Simulation summary

## Zn3SeTeS (Cc)
DFT (PBEsol) results
average volume per atom: 22.9 Å³ per atom

## triclinic Sn4RuP4 (P1)
MACE-MPA-0 (machine-learned potential) results
average volume per atom: 22.2 Å³ per atom

## monoclinic Zn2Ge2P3As (C2)
DFT (PBEsol) results
average volume per atom: 20.3 Å³ per atom

## orthorhombic RhIrLa (Imma)
DFT (PBEsol) results
average volume per atom: 18.4 Å³ per atom